When defect chalcopyrite CdGa2S4 in I-4 is calculated with r2SCAN meta-GGA, the largest linear electro-optic coefficient is 3.51 pm/V, the largest EO figure of merit n³r is 43.5 pm/V and the largest n³r divided by the dielectric constant along the field is 5.00 pm/V.